Calculated properties

crystal  space group  functional  remark  hole mass (harmonic mean over directions) [m_e]
barium vanadium oxide (Ba2V2O7)  C2/m  r2SCAN-L  -  3.039
lithium tantalum bismuth oxide (Li2TaBiO6)  R3  MS1  -  2.378
BiK2OF5  I4mm  DFT (r2SCAN)  doubtful: two programs disagree under PBEsol  4.935
SrHfP2O8  C2/m  DFT (r2SCAN)  doubtful  5.016
NaLiCuPS4  I-4  TASK  doubtful  2.039
Zn2PBr  P-4m2  TASK  doubtful  0.475
ordered YAl0.5Ga0.5WO6  P-3  DFT (r2SCAN)  doubtful  2.188
Be3CdS3Se  Pmm2  r2SCAN+D3(BJ)  -  0.530